gaseous N2O, name: nitrous oxide by G0W0@ωB97X-D3(BJ)//ωB97X-D3(BJ) (remark: not checked against measurements) => binding energy of occupied level 4 (counted from the highest, with levels of like energy grouped) 20.2 eV, binding energy of occupied level 5 (counted from the highest, with levels of like energy grouped) 33.4 eV, binding energy of occupied level 6 (counted from the highest, with levels of like energy grouped) 38.3 eV